First-principles data

Q: What does r²SCAN give for an O atom (bonded to 2 Ga and 1 Zn at 1.84 to 1.92 Å) in a-InGaZnO$_{4}$ at a low density of 5.24 g/cm³ (sample 6, generated by quenching, no defect introduced) (remark: such values missed their lab check; a learned potential made the glass)?
A: The ¹⁷O NMR quadrupolar coupling parameter C_Q is 4.37 MHz and the asymmetry parameter of the nuclear quadrupole interaction is 0.30.